First-principles data

[r2SCAN+rVV10] CrMn2GeS6 (R3): magnetic moment = 1.04 μB per atom
[HSE06] SbNi2GaO6 (R3): magnetic moment = 0.00 μB per atom